Computed values

With r²SCAN molecular dynamics, we obtain for the recoil ejection of N from the surface of TiN(111), with a full layer of F in the places of the next N (outward normal impulse on the nitrogen atom, bound to the surface via 6 titanium neighbors and recessed 2.45 Å from the highest atom, recoil energy 17.59 eV, one trajectory in a 0.93 nm² cell at 0 K) a vertical rise Δz of N at 3.53 fs of 0.54 Å, a vertical rise Δz of N at 7.41 fs of 1.07 Å, a vertical rise Δz of N at 11.01 fs of 1.52 Å, a vertical rise Δz of N at 15.86 fs of 2.05 Å, a vertical rise Δz of N at 21.78 fs of 2.58 Å and a vertical rise Δz of N at 27.89 fs of 3.02 Å.